Calculated properties

* LaInGaSn (Pmmm): DFT-PBEsol (remark: doubtful) mean Fermi velocity 5.838 10⁵ m/s